DFT results

Q: What does MACE-MPA-0 (machine-learned potential) give for PdPt3GeSi3 (space group Pm)?
A: The enthalpy of formation is -0.6 eV/atom.

Task: estimate the PBE+U result for Al4NiGd (space group Cmcm).
Answer: magnetic moment per atom 0.0 μB per atom

Q: What does rigid-ion Morse (force field) give for ordered Mg0.2Zn0.8O (space group I-4)?
A: The lowest optical-branch frequency at the BZ center (negative for an imaginary mode) is 163.5 cm-1.

Q: What does LDA give for PtCo5Fe4 (space group Cmmm) (-0.5% axial strain in the [001] direction)?
A: The average DOS within approximately ±0.2 eV of the Fermi level is 1.052 states/eV per atom, the spin polarisation of the electronic states near the Fermi level is -62.55 % and the largest atomic spin magnetic moment is 2.612 μB.

Q: What does PET-OMat-S (machine-learned potential) give for Ni4AgCuSn2 (space group P4/mmm) (+0.5% uniaxial strain along [100])?
A: The volume per atom is 14 Å³/atom.

Task: estimate the PBEsol result for Pt3Ge (space group Pm-3m) (fixed Pt3Sn cell).
Answer: theoretical band gap 0.0 eV

Q: What does rev-vdW-DF2 give for SnWSe4 (space group P-6m2) ((0001) in-plane biaxial strain of +1.2%)?
A: The volume per atom is 23 Å³/atom.

Q: What does PBE give for w-BN (space group P63mc) ((10-10) in-plane biaxial strain of -1%)?
A: The strain energy is 3.832 meV per atom and the average of the two in-plane principal stresses (tension taken as positive) is -10.48 GPa.